Computed values

crystal	symmetry	system	functional	remark	result
MgCdTe2	P-4m2	-	r2SCAN+rVV10 and r2SCAN	-	elastic constant (C11) 62.6 GPa; elastic constant (C12) 24.6 GPa; elastic constant (C13) 35.2 GPa; elastic constant (C33) 49.9 GPa; elastic constant (C44) 18.7 GPa; elastic constant (C66) 8.0 GPa
Cr2VMoO6	R3	absolute temperature 300 K	r2SCAN+U	-	cubic forces at classical thermal displacements percent of harmonic 15; four phonon percent of heat carrying phonons scattering 2; tunnelling percent of conductivity 1
TaNbVO6	P-31c	-	r2SCAN+U and HSE06	-	strongest infrared line 562 cm-1; strongest infrared line's intensity 2955 km/mol; total infrared intensity 17465 km/mol; highest polar longitudinal frequency 782 cm-1
chalcopyrite ZnSnN2	I-42d	electrons	HSE06 with spin–orbit coupling	-	Seebeck coefficient at 600 K (doping 1e+18 per cm³) -309 μV/K; Seebeck coefficient at 600 K (doping 1e+19 per cm³) -136 μV/K; Seebeck coefficient at 600 K (doping 1e+20 per cm³) -43 μV/K
kesterite-type Cu2ZnGeSe4	-	-	DFT-r2SCAN	signs depend on the cell's orientation	piezoelectric strain coefficient (d14) 0.0 pC/N; piezoelectric strain coefficient (d15) -1.1 pC/N; piezoelectric strain coefficient (d31) -0.4 pC/N; piezoelectric strain coefficient (d36) -1.1 pC/N
Sr2TiIrO6	C2/m	-	DFT-r2SCAN	without LO-TO splitting	highest zone-center phonon frequency 813 cm-1
BaBi6O4(PO4)4	P-1	absolute temperature 300 K	DFT-r2SCAN	-	cubic forces at classical thermal displacements percent of harmonic 13; four phonon percent of heat carrying phonons scattering 19; tunnelling percent of conductivity 45
NiAs-type MgTe	-	mobile holes (h⁺)	HSE06 with spin–orbit coupling	-	highest power factor over relaxation time (300 K) 5.7 ×10¹⁰ W/(m K² s); highest power factor over relaxation time (600 K) 18 ×10¹⁰ W/(m K² s); highest power factor over relaxation time (900 K) 35 ×10¹⁰ W/(m K² s)
Sr2ZnRhO6	P21/c	-	DFT-r2SCAN	-	mean phonon frequency (Sr) 125 cm-1; mean phonon frequency (Zn) 174 cm-1; mean phonon frequency (Rh) 260 cm-1; mean phonon frequency (O) 372 cm-1
Ba2GdCl7	P21/c	-	r2SCAN+rVV10	-	vibrational free energy (50 K) 25 meV/atom; vibrational free energy (100 K) 19 meV/atom; vibrational free energy (200 K) -5 meV/atom; vibrational free energy (298 K) -40 meV/atom; vibrational free energy (600 K) -191 meV/atom; vibrational free energy (1000 K) -451 meV/atom
AlAsO3	R-3	-	r2SCAN and r2SCAN+rVV10	-	highest polar longitudinal frequency 854 cm-1
Na2ZnGeO4	Pc	-	DFT-r2SCAN	-	elastic constant (C46) -0.9 GPa